First-principles data

Task: estimate the rev-vdW-DF2 result for the (001) surface of TaNb2Ge6 [C222] (20.2 Å film).
Answer: average DOS within approximately ±0.2 eV of the Fermi level 0.553 states/eV per atom

Q: What does rev-vdW-DF2 give for a (110) slab of Al₃Zn (about 8 Å thick ({100} on the underlying cubic axes), with Ga for the outermost Al)?
A: The average DOS within approximately ±0.2 eV of the Fermi level is 0.468 states/eV per atom.

Task: estimate the WC result for the (010) surface of La6NSe3S2 [C2/m] (12.3 Å film).
Answer: average DOS within approximately ±0.2 eV of the Fermi level 0.513 states/eV per atom

Q: What does HSE06 give for FeGaMn [I4mm, tetragonal]?
A: The average DOS within approximately ±0.2 eV of the Fermi level is 0.190 states/eV per atom, the spin polarization ratio near the Fermi energy is 58.51 % and the highest spin moment of any atom is 3.507 Bohr magnetons.

Task: estimate the PBEsol result for the (100) surface of Co₂Ti₂Y [I4/mmm, tetragonal] (8.2 Å film).
Answer: average DOS within approximately ±0.2 eV of the Fermi level 1.244 states/eV per atom

Task: estimate the SOGGA result for the (110) surface of Ru₅Si₄Ta [P4/mmm, tetragonal] (8.2 Å film).
Answer: average DOS within approximately ±0.2 eV of the Fermi level 0.474 states/eV per atom

Q: What does PBEsol give for the (110) surface of CuScZr₄ [P4/mmm, tetragonal] (6.7 Å film)?
A: The average DOS within approximately ±0.2 eV of the Fermi level is 1.631 states/eV per atom.

Task: estimate the PBEsol result for a (110) film of Co4Cu (about 12 Å thick ({210} on the underlying cubic axes), with Pt for the outermost Co).
Answer: average DOS within approximately ±0.2 eV of the Fermi level 1.075 states/eV per atom, spin polarization ratio near the Fermi energy -69.11 % and highest spin moment of any atom 1.885 Bohr magnetons

Q: What does HSE06 give for a (001) film of BaSnCuSe3 (about 9 Å thick (on the ordered crystal's own axes))?
A: The average DOS within approximately ±0.2 eV of the Fermi level is 0.329 states/eV per atom.

Q: What does WC give for the (110) surface of Ni2AuCu [P4mm] (3.8 Å film)?
A: The average DOS within approximately ±0.2 eV of the Fermi level is 1.315 states/eV per atom, the spin polarization ratio near the Fermi energy is -65.88 % and the highest spin moment of any atom is 0.560 Bohr magnetons.

Task: estimate the HSEsol+SOC result for a (101̄0) slab of In₂Rh₂Sn (about 8 Å thick (on the ordered crystal's own axes), with Al for the outermost In) (remark: doubtful).
Answer: average DOS within approximately ±0.2 eV of the Fermi level 0.363 states/eV per atom

Task: estimate the PBEsol result for the (11-20) surface of VNbCSn [P-6m2] (6.3 Å film).
Answer: average DOS within approximately ±0.2 eV of the Fermi level 0.832 states/eV per atom

Q: What does PBEsol give for the (101̄1) surface of AlCa₄Ga₂ [R3̄m, rhombohedral] (13.1 Å film)?
A: The average DOS within approximately ±0.2 eV of the Fermi level is 0.897 states/eV per atom.

Q: What does PBEsol give for the (0001) surface of Al₄Rh₃ [R3̄m, rhombohedral] (13.4 Å film)?
A: The average DOS within approximately ±0.2 eV of the Fermi level is 0.473 states/eV per atom.

Q: What does MS-B86bl give for Ge₂SrZn₂ [P4/nmm, tetragonal]?
A: The average DOS within approximately ±0.2 eV of the Fermi level is 0.253 states/eV per atom.

Q: What does optPBE-vdW give for the (001) surface of UTcC2 [Pnma] (16.4 Å film)?
A: The average DOS within approximately ±0.2 eV of the Fermi level is 1.446 states/eV per atom.

Q: What does r²SCAN+rVV10 give for the (10-10) surface of MnGe [P6/mmm] (15.9 Å film)?
A: The average DOS within approximately ±0.2 eV of the Fermi level is 0.398 states/eV per atom, the spin polarization ratio near the Fermi energy is -7.64 % and the highest spin moment of any atom is 3.161 Bohr magnetons.

Q: What does HSE06 give for the (10-10) surface of ZrNb2CN2 [P-3m1] (8.2 Å film)?
A: The average DOS within approximately ±0.2 eV of the Fermi level is 0.246 states/eV per atom.

Task: estimate the OFR2 result for cobalt monosilicide (CoSi) [P2₁/c, monoclinic].
Answer: average DOS within approximately ±0.2 eV of the Fermi level 0.159 states/eV per atom

Q: What does HSE06 give for Au4Ag3Sn2 [C2/m]?
A: The average DOS within approximately ±0.2 eV of the Fermi level is 0.208 states/eV per atom.

Q: What does r2SCAN give for the (001) surface of InLa₂ [Pnma, orthorhombic] (4.9 Å film)?
A: The average DOS within approximately ±0.2 eV of the Fermi level is 1.274 states/eV per atom.

Q: What does HSE06 give for the (100) surface of cobalt digermanide (CoGe₂) [C2/m, monoclinic] (10.8 Å film)?
A: The average DOS within approximately ±0.2 eV of the Fermi level is 0.345 states/eV per atom.

Q: What does WC give for Ta5Mo4Pt [P4/mmm]?
A: The average DOS within approximately ±0.2 eV of the Fermi level is 0.736 states/eV per atom.

Q: What does r2SCAN give for the (110) surface of Mg₅Zn [P4/mmm, tetragonal] (4.5 Å film)?
A: The average DOS within approximately ±0.2 eV of the Fermi level is 0.566 states/eV per atom.